Simulation summary

At the r2SCAN+rVV10 level, MoOCl4 adsorbed on TiN(111), with a full layer of F in the places of the next N (0.93 nm² cell) (remark: includes a rearrangement of the surface) shows a difference in cell dipole moment, after minus before adsorption (positive if its positive end points outward) of -0.60 e Å, a ΔΦ of 1.15 eV, a zero-point energy correction to the adsorption energy of 0.03 eV and an entropy change on adsorption (harmonic approximation, 250 °C, 1 bar) of -188 J/(mol K).
At the transition-state theory on r2SCAN+rVV10 level, the reaction [C4H9S]* + Si(OH)(OtBu)3 → OH* + [C4H9S]Si(OtBu)3 (Si(OH)(OtBu)3 = tris(tert-butoxy)(hydroxy)silane) at a full inhibitor layer of butanethiol (bound by BuSH → C4H9S* + ½ H2; 6.1 per nm²) on pristine W(110) (1.48 nm² supercell, gas pressure 10 Pa) (remark: not checked against measurements; a surface atom is drawn up, over an unknown barrier; an inhibitor lifts off the surface, over an unknown barrier; from a constrained structure, not a true saddle; the final products' energy is unknown; with estimated vibrations) shows a log10 of the net turnover frequency in s⁻¹ at 150 °C, neglecting competing reactions of -141.3, a log10 of the net turnover frequency in s⁻¹ at 250 °C, neglecting competing reactions of -115.1 and a log10 of the net turnover frequency in s⁻¹ at 350 °C, neglecting competing reactions of -97.3.
At the rev-vdW-DF2//r2SCAN+rVV10 level, the reaction MoCl5 → MoCl4* + Cl* at a full inhibitor layer of trimethoxy(propyl)silane (bound by Si(nPr)(OMe)3 + H* → SiC5H13O2* + CH4O; 1.6 per nm²), less one molecule per cell, on amorphous Ta2O5 with 4.7 OH per nm² (1.27 nm² cell) (remark: not checked against measurements; in the adsorbed product the ligand only bridges to the surface; one patch of a glass that a learned potential made; the slab has a lower form) shows a ΔE$_{rxn}$ (separated reactants → adsorbed products) of -1.21 eV.
According to transition-state theory on r2SCAN+rVV10, the reaction Ru(tmm)(CO)3 → RuC7H6O3* (in which its C bonds to the surface's O; Ru(tmm)(CO)3 = tricarbonyl(trimethylenemethane)ruthenium) on clean a-HfO$_{2}$ surface (1.19 nm² supercell, gas pressure 10 Pa) (remark: this method missed its lab check on sticking probabilities; one patch of a glass that a learned potential made; the adsorbed molecule has a nearly broken bond) has an activation energy of the reaction from the adsorbed state, from the local Arrhenius slope at 250 °C of 0.35 eV, a log10(A / s⁻¹) for the reaction from the adsorbed state at 250 °C of 12.7, a log10 of the forward rate constant from the adsorbed state (s⁻¹) at 250 °C of 9.3 and a log10(r$_{fwd}$ / s⁻¹) per site at 250 °C, reverse reaction neglected of 4.2.
At the transition-state theory on r2SCAN+rVV10 level, the reaction MoO2Cl2 → MoO2Cl* + Cl* at a full inhibitor layer of (dimethylamino)trimethylsilane (bound by SiMe3(NMe2) → SiC3H9* + C2H6N*; 1.1 per nm²), less one molecule per cell, on (0001)-oriented Ru with a (2×2) superstructure of hcp-bound O (one O per four surface Ru atoms) (1.76 nm² supercell, gas pressure 10 Pa) (remark: not checked against measurements; an upper limit; with estimated vibrations) shows a decadic logarithm of the reaction probability per incident molecule at 400 °C of 0.0.
At the transition-state theory on rev-vdW-DF2//r2SCAN+rVV10 level, the reaction O-H* + MoO2Cl2 → O-MoO2Cl* + HCl at a full inhibitor layer of (dimethylamino)dimethyl(3,3,3-trifluoropropyl)silane (bound by SiMe2(C2H4CF3)(NMe2) + H* → SiC5H10F3* + C2H7N; 2.1 per nm²), less one molecule per cell, on amorphous SiO$_{2}$ with 4.1 OH/nm² (1.45 nm² supercell, gas pressure 10 Pa) (remark: not checked against measurements; one patch of a glass that a learned potential made; the slab has a lower form; with estimated vibrations) shows a log10 of the net turnover frequency in s⁻¹ at 250 °C, neglecting competing reactions of -3.6, a log10 of the net turnover frequency in s⁻¹ at 400 °C, neglecting competing reactions of -3.2 and a log10 of the net turnover frequency in s⁻¹ at 550 °C, neglecting competing reactions of -2.9.
According to transition-state theory on optB88-vdW//r2SCAN+rVV10, the reaction Hf(NMe2)4 → Hf(NMe2)3* + NMe2* (Hf(NMe2)4 = tetrakis(dimethylamido)hafnium) at a full inhibitor layer of aniline (bound by aniline → C6H6N* + ½ H2; 3.9 per nm²) on pristine Cu(100) (1.01 nm² supercell, gas pressure 10 Pa) (remark: not checked against measurements; a higher saddle may lie on the way; a lower path may exist; an unconfirmed saddle; the inhibitors move aside, over an unknown barrier; with estimated vibrations) has a log10 of the forward rate constant from the adsorbed state (s⁻¹) at 250 °C of -18.4.
At the transition-state theory on r2SCAN+rVV10 level, the reaction O-H* + Ru(EtCp)2 → O-Ru(EtCp)* + EtCpH (Ru(EtCp)2 = bis(ethylcyclopentadienyl)ruthenium) at a full inhibitor layer of 3-hexyne (bound by hexyne + H* → C6H11*; 2.7 per nm²), less one molecule per cell, on W native oxide, modeled as a-WO$_{3}$ with 4.1 OH/nm² (1.46 nm² supercell, gas pressure 10 Pa) (remark: not checked against measurements; from a constrained structure, not a true saddle; one patch of a glass that a learned potential made; with estimated vibrations) shows an activation energy of the reaction from the adsorbed state, from the local Arrhenius slope at 250 °C of 1.97 eV, a log10(A / s⁻¹) for the reaction from the adsorbed state at 250 °C of 13.2, a log10 of the forward rate constant from the adsorbed state (s⁻¹) at 250 °C of -5.8 and a decadic logarithm of the reaction probability per incident molecule at 250 °C of -16.1.
At the optB88-vdW//r2SCAN+rVV10 level, MoO2Cl2 adsorbed on a full inhibitor layer of (dimethylamino)dimethyl(3,3,3-trifluoropropyl)silane (bound by SiMe2(C2H4CF3)(NMe2) → SiC7H15NF3* + ½ H2; 2.0 per nm²), less one molecule per cell, on pristine Mo(110) (1.54 nm² of surface per supercell) (remark: not checked against measurements) shows a molecular E$_{ads}$, negative for exothermic adsorption of -5.06 eV.
According to transition-state theory on r2SCAN+rVV10, the reaction F* + MoCl5 → Cl* + MoFCl4 at a full inhibitor layer of aniline (bound by aniline → aniline*; 0.9 per nm²) on F-terminated amorphous Al$_{2}$O$_{3}$ (7.2 F nm⁻²) (1.11 nm² supercell, gas pressure 10 Pa) (remark: not checked against measurements; from a constrained structure, not a true saddle; one patch of a glass that a learned potential made; the products lie above the transition state; the slab has a lower form; with estimated vibrations) has an activation energy of the reaction from the adsorbed state, from the local Arrhenius slope at 400 °C of 0.68 eV, a log10(A / s⁻¹) for the reaction from the adsorbed state at 400 °C of 13.2, a log10 of the forward rate constant from the adsorbed state (s⁻¹) at 400 °C of 8.1 and a decadic logarithm of the reaction probability per incident molecule at 400 °C of -3.2.
According to transition-state theory on r2SCAN+rVV10, MoCl5 adsorbed on θ-TaN(0001) with 1 ML NH on the next-layer N sites (0.89 nm² supercell, gas pressure 10 Pa) (remark: not checked against measurements; crowded by its periodic images; includes a change of the surface's moments; the adsorbed molecule is an ion) has a log10(equilibrium coverage) of the molecularly adsorbed species at 250 °C, as a fraction of sites and with reactions neglected of 0.0.
According to RPBE//r2SCAN+rVV10, the reaction Mo(CO)6 → Mo(CO)5* + CO* on bare WC(0001), ending in W (0.88 nm² cell) (remark: r2SCAN+rVV10 missed its lab check on barriers; a lower path may exist) has an E$_{a}$ from the adsorbed state of 2.58 eV and a saddle-point energy relative to the isolated reactants of 0.86 eV.
At the r2SCAN+rVV10 level, the reaction Ru(acac)2* + H2 → RuH(acac)* + Hacac on amorphous MoO3 with 4.1 OH per nm² (a model of molybdenum's native oxide), carrying the product of O-H* + Ru(acac)3 → O-Ru(acac)2* + Hacac (1.46 nm² cell) (remark: one patch of a glass that a learned potential made; the precursor's own reaction is doubtful) shows a H–O separation at the saddle point for the bond that forms of 2.17 Å, a Ru–H separation at the saddle point for the bond that forms of 1.94 Å, an interatomic H–H distance at the TS for a bond that breaks of 0.78 Å, a Ru-O interatomic distance at the TS geometry (shorter of two bonds broken in the reaction) of 2.02 Å, a longer of the two scissile Ru–O bond lengths in the TS geometry of 2.47 Å and a TS imaginary frequency (lower bound) of 138 cm⁻¹.
According to HSE06-D3(BJ)//r2SCAN+rVV10, the reaction N-H* + HfCl4 → N-HfCl3* + HCl on silicon (100)-(2×1) surface in which every dimer carries one NH$_{2}$ group and one hydrogen atom (NH$_{2}$ always on the same side of the row) (1.18 nm² of surface per supercell) (remark: not checked against measurements) has a ΔE$_{rxn}$ (separated reactants → separated products) of 0.28 eV.